Compound & Space group & Case & Method & Remark & Isotropic ¹⁷O hyperfine coupling a [MHz] & Axial ¹⁷O hyperfine coupling b (A∥ = a + 2b) [MHz] \\
\hline
α-quartz SiO₂ & P3₂21, No. 154 & phosphorus substituting for oxygen (PO), charge +1, spin 1, about C1 symmetry, nucleus: O with 2 Si at 1.59 to 1.64 Å, 3.09 Å from the atom with the most spin & r2SCAN on HSE06 geometries & the ground state is unsure; in a test radical the isotropic part was over 25% off the all-electron value & -10.6 & -4.14 \\